Task: estimate the G0W0@ωB97X-D3(BJ)//ωB97X-D3(BJ) result for gaseous LaH(NMe2)2 (name: bis(dimethylamido)hydridolanthanum) (remark: not checked against measurements).
Answer: ionization energy of occupied level 1, counted from the highest, degenerate levels grouped 7.7 eV, ionization energy of occupied level 2, counted from the highest, degenerate levels grouped 8.1 eV, ionization energy of occupied level 3, counted from the highest, degenerate levels grouped 8.2 eV, ionization energy of occupied level 4, counted from the highest, degenerate levels grouped 10.1 eV, ionization energy of occupied level 5, counted from the highest, degenerate levels grouped 12.8 eV and ionization energy of occupied level 6, counted from the highest, degenerate levels grouped 13.6 eV

Task: estimate the G0W0@ωB97X-D3(BJ)//ωB97X-D3(BJ) result for gaseous AsHF (name: fluorohydridoarsenic) (remark: not checked against measurements).
Answer: ionization energy of occupied level 1, counted from the highest, degenerate levels grouped 9.4 eV, ionization energy of occupied level 2, counted from the highest, degenerate levels grouped 11.4 eV, ionization energy of occupied level 3, counted from the highest, degenerate levels grouped 11.8 eV, ionization energy of occupied level 4, counted from the highest, degenerate levels grouped 14.9 eV, ionization energy of occupied level 5, counted from the highest, degenerate levels grouped 15.4 eV and ionization energy of occupied level 6, counted from the highest, degenerate levels grouped 15.8 eV

Q: What does G0W0@ωB97X-D3(BJ)//ωB97X-D3(BJ) give for gaseous SiBr (name: bromosilylidyne radical) (remark: not checked against measurements)?
A: The ionization energy of occupied level 1, counted from the highest, degenerate levels grouped is 7.5 eV, the ionization energy of occupied level 2, counted from the highest, degenerate levels grouped is 10.8 eV, the ionization energy of occupied level 3, counted from the highest, degenerate levels grouped is 11.3 eV, the ionization energy of occupied level 4, counted from the highest, degenerate levels grouped is 11.6 eV, the ionization energy of occupied level 5, counted from the highest, degenerate levels grouped is 15.4 eV and the ionization energy of occupied level 6, counted from the highest, degenerate levels grouped is 16.0 eV.

Task: estimate the G0W0@ωB97X-D3(BJ)//ωB97X-D3(BJ) result for gaseous InF(NH2) (name: amidofluoroindium) (remark: not checked against measurements).
Answer: ionization energy of occupied level 1, counted from the highest, degenerate levels grouped 8.9 eV, ionization energy of occupied level 2, counted from the highest, degenerate levels grouped 10.0 eV, ionization energy of occupied level 3, counted from the highest, degenerate levels grouped 10.6 eV, ionization energy of occupied level 4, counted from the highest, degenerate levels grouped 12.5 eV, ionization energy of occupied level 5, counted from the highest, degenerate levels grouped 12.9 eV and ionization energy of occupied level 6, counted from the highest, degenerate levels grouped 13.3 eV

Q: What does G0W0@ωB97X-D3(BJ)//ωB97X-D3(BJ) give for gaseous AcOMe (name: methyl acetate)?
A: The ionization energy of occupied level 1, counted from the highest, degenerate levels grouped is 10.8 eV, the ionization energy of occupied level 2, counted from the highest, degenerate levels grouped is 11.5 eV, the ionization energy of occupied level 3, counted from the highest, degenerate levels grouped is 13.2 eV, the ionization energy of occupied level 4, counted from the highest, degenerate levels grouped is 13.5 eV, the ionization energy of occupied level 5, counted from the highest, degenerate levels grouped is 14.4 eV and the ionization energy of occupied level 6, counted from the highest, degenerate levels grouped is 15.0 eV.

Q: What does G0W0@ωB97X-D3(BJ)//ωB97X-D3(BJ) give for gaseous Ni(PF3)3 (name: tris(trifluorophosphine)nickel) (remark: not checked against measurements)?
A: The ionization energy of occupied level 1, counted from the highest, degenerate levels grouped is 8.7 eV, the ionization energy of occupied level 2, counted from the highest, degenerate levels grouped is 8.9 eV, the ionization energy of occupied level 3, counted from the highest, degenerate levels grouped is 9.1 eV, the ionization energy of occupied level 4, counted from the highest, degenerate levels grouped is 12.9 eV, the ionization energy of occupied level 5, counted from the highest, degenerate levels grouped is 14.5 eV and the ionization energy of occupied level 6, counted from the highest, degenerate levels grouped is 16.0 eV.

Task: estimate the G0W0@ωB97X-D3(BJ)//ωB97X-D3(BJ) result for gaseous SnH2Me (name: dihydrido(methyl)tin) (remark: not checked against measurements).
Answer: ionization energy of occupied level 1, counted from the highest, degenerate levels grouped 8.1 eV, ionization energy of occupied level 2, counted from the highest, degenerate levels grouped 10.7 eV, ionization energy of occupied level 3, counted from the highest, degenerate levels grouped 11.0 eV, ionization energy of occupied level 4, counted from the highest, degenerate levels grouped 11.3 eV, ionization energy of occupied level 5, counted from the highest, degenerate levels grouped 11.6 eV and ionization energy of occupied level 6, counted from the highest, degenerate levels grouped 14.4 eV

Q: What does G0W0@ωB97X-D3(BJ)//ωB97X-D3(BJ) give for gaseous Ge(OEt)4 (name: tetraethoxygermane)?
A: The ionization energy of occupied level 1, counted from the highest, degenerate levels grouped is 10.4 eV, the ionization energy of occupied level 2, counted from the highest, degenerate levels grouped is 10.6 eV, the ionization energy of occupied level 3, counted from the highest, degenerate levels grouped is 11.3 eV, the ionization energy of occupied level 4, counted from the highest, degenerate levels grouped is 11.6 eV, the ionization energy of occupied level 5, counted from the highest, degenerate levels grouped is 12.0 eV and the ionization energy of occupied level 6, counted from the highest, degenerate levels grouped is 13.1 eV.